Computed values

HSE06 with spin–orbit coupling gives free carriers (electrons) in GaCa$_{6}$N$_{5}$ in P6$_{3}$/mcm, no. 193 a thermoelectric power at 300 K and a carrier density of 1e+18 cm⁻³ of -369 μV/K, a thermoelectric power at 300 K and a carrier density of 1e+19 cm⁻³ of -182 μV/K and a thermoelectric power at 300 K and a carrier density of 1e+20 cm⁻³ of -55 μV/K. r2SCAN+rVV10 predicts that CaBaTe$_{2}$ in R$\bar{3}$m, no. 166 (300 K) has a phonon thermal conductivity along the a axis of 4.3 W/m-K, a phonon thermal conductivity along b of 4.3 W/m-K and a κ$_{lat}$ (c axis) of 5.2 W/m-K. HSE06 with spin–orbit coupling predicts that free carriers (electrons) in beta-Sr$_{2}$GeN$_{2}$ has a thermoelectric power at 300 K and a carrier density of 1e+18 cm⁻³ of -14 μV/K, a thermoelectric power at 300 K and a carrier density of 1e+19 cm⁻³ of -41 μV/K, a thermoelectric power at 300 K and a carrier density of 1e+20 cm⁻³ of -91 μV/K and a thermoelectric power at 300 K and a carrier density of 1e+21 cm⁻³ of -21 μV/K. r2SCAN with spin–orbit coupling predicts that InNaSe$_{2}$ in R$\bar{3}$m, no. 166 has a Seebeck coefficient α at 900 K without doping of -428 μV/K.